Computed values

1. calcium scandium telluride (CaSc₂Te₃) (P-3m1): r²SCAN E_f -1.49 eV/atom
2. hafnium titanium gallium nitride (HfTi₃Ga₂N₂) (P3m1): r²SCAN+rVV10 (remark: doubtful: it includes the strain energy of another functional's geometry) E_f -1.34 eV/atom